In the lab, ZnS (F-43m) shows a formation enthalpy of -202.9 kJ/mol (sphalerite, 298 K). sphalerite (ZnS) was studied in PBE+D3(BJ) (remark: doubtful: it includes the strain energy of another functional's geometry), where its formation energy equals -0.87 eV atom⁻¹.